DFT results

We ran r2SCAN on Ac₃Pt₅Si (P-62m) and found that its mismatch between the filled Pt d states and copper's is 0.19 eV.